- Mo7 S16 Si1 (space group Cm): r2SCAN+D4 D_calc 4.63 g cm⁻³, energy relative to the most stable decomposition products 143 meV atom⁻¹